First-principles data

perovskite BaTiO3 with 1 Sr for Ba and 1 Hf for Ti in 8 formula units, one quasi-random cell, stress-free, space group R3m, pseudocubic axes a ≤ b ≤ c, single domain at 0 K and fixed strain
functional: r2SCAN+rVV10 with PBEsol's Born charges and ε∞
remark: this method missed its lab check; the cell is polar, so this may be a frozen ferroelectric's response
lowest principal static permittivity: 31.3
middle principal static permittivity: 50.0
highest principal static permittivity: 50.0

rutile TiO2 with 2 In for Ti and 1 O vacancy in 24 formula units, lowest arrangement found, stress-free, space group P1, the ideal rutile cell's axes a ≤ b, single domain at 0 K and fixed strain
functional: GGA-PBEsol
remark: the same calculation in r2SCAN+rVV10 missed its lab check; the rutile cell can't hold a distortion that may lower it; a very soft mode makes the permittivity uncertain along one axis; the cell is polar, so this may be a frozen ferroelectric's response; undoped rutile TiO2 comes out much too soft
lowest principal static permittivity: 109
middle principal static permittivity: 216
highest principal static permittivity: 640

PbTiO₃ crystallized in a perovskite lattice, (110) film at -2% biaxial strain, space group Pm, pseudocubic axes a ≤ b, single domain at 0 K and fixed strain
functional: r2SCAN+rVV10 with PBEsol's Born charges and ε∞
remark: this method missed its lab check; the cell is polar, so this may be a frozen ferroelectric's response
lowest principal static permittivity: 32.9
middle principal static permittivity: 156
highest principal static permittivity: 229

phosphorus-doped, titanium-deficient rutile TiO₂ (4 P_Ti and 1 Ti vacancy per 16-formula-unit supercell), lowest-energy ordering found, stress-free lattice, symmetry P1, ideal rutile axes chosen so that a ≤ b, single domain, mechanically clamped response at 0 K
functional: GGA-PBEsol
remark: the same calculation in r2SCAN+rVV10 missed its lab check; the rutile cell can't hold a distortion that may lower it; the cell is polar, so this may be a frozen ferroelectric's response; undoped rutile TiO2 comes out much too soft
lowest principal static permittivity: 20.7
middle principal static permittivity: 32.9
highest principal static permittivity: 49.3

CaTiO₃ (perovskite, 8 f.u. cell, 1 Bi in place of Ca, 1 Sc in place of Ti), one quasi-random atomic arrangement, lattice vectors frozen at their stress-free values, symmetry P1, pseudo-cubic axes a, b, c from shortest to longest, one domain at 0 K
functional: DFT-LDA
remark: the same calculation in r2SCAN+rVV10 missed its lab check; the perovskite cell's tilts and polarity may come from its cation order; functionals disagree on how polar it is; the cell is polar, so this may be a frozen ferroelectric's response; r2SCAN+rVV10 overestimates undoped CaTiO3's permittivity
lowest principal static permittivity: 123
middle principal static permittivity: 154
highest principal static permittivity: 208

perovskite SrTiO3 with 2 Na for Sr and 2 Ta for Ti in 8 formula units, one quasi-random cell, stress-free, space group Cm, pseudocubic axes a ≤ b ≤ c, single domain at 0 K and fixed strain
functional: DFT-LDA
remark: the same calculation in r2SCAN+rVV10 missed its lab check; a very soft mode makes the permittivity uncertain along one axis; the cell is polar, so this may be a frozen ferroelectric's response; omits the quantum motion that keeps real SrTiO3 non-polar
lowest principal static permittivity: 77.1
middle principal static permittivity: 102
highest principal static permittivity: 170

anatase TiO2 with 2 Mg for Ti and 4 Sb for Ti in 12 formula units, lowest arrangement found, stress-free, space group P-1, the ideal anatase cell's axes a ≤ b, single domain at 0 K and fixed strain
functional: r2SCAN+rVV10 with PBEsol's Born charges and ε∞
remark: this method missed its lab check
lowest principal static permittivity: 13.4
middle principal static permittivity: 19.8
highest principal static permittivity: 31.2

SrTiO₃ (perovskite, 8 f.u. cell, 4 Nd in place of Sr, 4 Al in place of Ti), single special quasi-random cell, stress-free bulk, Cc, pseudocubic a ≤ b ≤ c, single domain, 0 K, fixed strain
functional: r2SCAN+rVV10 with PBEsol's Born charges and ε∞
remark: this method missed its lab check; omits the quantum motion that keeps real SrTiO3 non-polar
lowest principal static permittivity: 35.6
middle principal static permittivity: 38.8
highest principal static permittivity: 49.4